Calculated properties

YPSe2Te2 [P-6m2] by vdW-DF (remark: doubtful: it includes the strain energy of another functional's geometry) => formation enthalpy -0.5 eV per atom
LaOH [Fddd, no. 70], at p = 3 GPa by DFT-PBE => electron effective mass 0.56 m_e
Pt₄Bi₇Sb [R3, no. 146], under biaxial strain of +0.8% in the (0001) plane by DFT-PBEsol => cell volume per atom 25 Å^3/atom
Sc2YAlO6 [P-6m2] by DFT-r2SCAN => a 3.471 Å, c-axis lattice parameter 11.81 Å, density 4.066 g/cm³, average nearest-neighbor distance 2.019 Å
ScInN₂ [C2/m, no. 12], under biaxial strain of +2% in the (001) plane by DFT-PBEsol => electron effective mass 0.16 m_e
cubic ZrO2 [Fm-3m] by revPBE => electron effective mass 0.83 m_e
YHfRu2 [P4/mmm], -3.6% biaxial strain in the (001) plane by DFT-PBE => perpendicular strain ε⊥ along the (001) normal 2.919 %
La2Zr2O7 [Fd-3m], -2.4% uniaxial strain along [001], other dimensions held by SCAN => calculated energy band gap 4.3 eV